Within HISS, LuPO4(0 0 1) (I4_1/a) (11.0 Å film) is found to have a valence band maximum below the vacuum level of 9.20 eV.

A 2D form of BiSb5SeTe8 (Cm) (1 layer) was studied in rVV10 (remark: doubtful), where its valence band maximum below the vacuum level equals 5.21 eV.

Within r2SCAN+D4, AuCuGa2O4(11-20) (P-6m2) (6.0 Å film) is found to have a valence band maximum below the vacuum level of 4.85 eV.

Within DFT-HSE06, the (100) surface of KHI2 (I4/mcm) (3.9 Å film) is found to have a valence band maximum below the vacuum level of 6.93 eV.